a mean-field microkinetic model on RPBE//rev-vdW-DF2 (worse than guessing on published processes) predicts that thermal (plasma-free) ALD of Mo on Mo(110), MoCl5 + NH3 chemistry (doses: 10 Pa for 2 s then 100 Pa for 10 s, with 5 s purges) (remark: this model missed its lab check; no growth of Mo, with solid MoCl2 favoured; that may be false, as this functional puts deposition too far uphill) has a net Mo growth per cycle (100 °C) of 0.00 atoms/nm², a net Mo growth per cycle (200 °C) of 0.00 atoms/nm² and a net Mo growth per cycle (300 °C) of 0.00 atoms/nm².